Within HSE06 on r2SCAN geometries, an O atom (bonded to 3 Ga at 1.83 to 1.93 Å) in amorphous gallium zinc oxide with an atomic Ga:Zn ratio of 2:1 (defect-free, quenched sample 2) (remark: such values missed their lab check; a learned potential made the glass) is found to have a ¹⁷O quadrupole coupling constant (C_Q) of 3.76 MHz.

Within rev-vdW-DF2, the band of the Si-H stretch of SiH bonded to three Si (one mode per cell) at the reacting site after the step SiH2CH3* → SiH* + CH4(g) (at two bonded surface atoms (Si-SiH2CH3 and Si-H)) on Si(110) with adsorbed H covering the rest of the surface (1.3 nm² cell) (remark: the product may have lower forms) is found to have a ⟨d⟩ of the stretching bonds of 1.505 Å.

Within CCSD(T)//ωB97X-D3(BJ), the gas-phase dissociation BCl(NH2)2 → B(NH2)2 + Cl (remark: not checked against measurements) is found to have a ΔE_diss(0 K) of 5.29 eV.

Within r²SCAN, an O atom (bonded to 3 Ga; 3.81 Å from the defect) at an O vacancy holding two H (charge 0; as two H on metals; the missing O was bonded to 1 In, 2 Ga and 1 Zn; nearest metals Zn at 1.9 Å, Ga at 2.0 Å, In at 2.2 Å, Ga at 3.0 Å and Ga at 3.2 Å) in amorphous In-Ga-Zn-O (In:Ga:Zn = 1:2:1) (remark: not checked against measurements; a learned potential made the glass; includes a lasting rearrangement of the glass; with the core hole its sign may differ) is found to have an initial-state ΔBE(O 1s) vs. the O mean in the defect-free film of 0.23 eV and an initial-state chemical shift of the O 1s XPS binding energy from the same atom's defect-free value of 0.04 eV.

Within HISS, C_Si + H near the 4H-SiC/SiO2 interface (polar faces) (0.8 Å into the 4H-SiC from interface 1, the Si face, (0001), of 4H-SiC against SiO2) (remark: one site in one model; the passivant doesn't stay bonded at the defect; not checked against measurements) is found to have a reaction energy of defect passivation against molecular H2, with the Fermi level half the band gap above the 4H-SiC valence band edge (positive if endothermic, negative if exothermic) of -0.45 eV.

Within harmonic transition-state theory on RPBE//rev-vdW-DF2, the reaction acac* + HI* → Hacac* + I* on Ir(111) (Hacac: acetylacetone (enol), acac: acetylacetonate) (remark: the path may rise further; only an estimate, as no saddle converged) is found to have a common logarithm of the rate constant of the forward reaction in s⁻¹ per site, at 200 °C and unit coverages of 5.5, a common logarithm of the rate constant of the forward reaction in s⁻¹ per site, at 300 °C and unit coverages of 6.7, a common logarithm of the rate constant of the forward reaction in s⁻¹ per site, at 400 °C and unit coverages of 7.6 and a log10 of the reverse rate constant in s⁻¹ at 300 °C, per site at unit coverages of -4.0.

V_O in low-density a-InGaZnO4 (4.75 g/cm³) (168-atom sample no. 8) was studied in HSE06 + transition-state theory with r2SCAN prefactors (remark: a learned potential made the glass; not checked against measurements; corrected for the glass's own relaxation; a lower path may be missing), where its Arrhenius activation energy of the defect diffusivity (q = +2, 100–400 °C) equals 1.56 eV and its log10 of the diffusion pre-exponential factor D0 in cm²/s, charge state +2, 100 to 400 °C equals -2.0.

Within harmonic transition-state theory on optB88-vdW//rev-vdW-DF2, the reaction Al(dmap)Cl2* → AlCl2* + dmap* on Al-terminated θ-CuAl2(001) (dmap: 1-dimethylamino-2-propoxide) (remark: the same calculation in rev-vdW-DF2 missed its lab check on barriers) is found to have a lg(k_fwd/s⁻¹) at 200 °C of -3.3, a lg(k_fwd/s⁻¹) at 300 °C of -0.3, a lg(k_fwd/s⁻¹) at 400 °C of 1.8, a log10 of the reverse rate constant in s⁻¹ at 300 °C, per site at unit coverages of 1.5 and a log10 γ at 300 °C, γ = reaction probability per gas-surface collision of -1.6.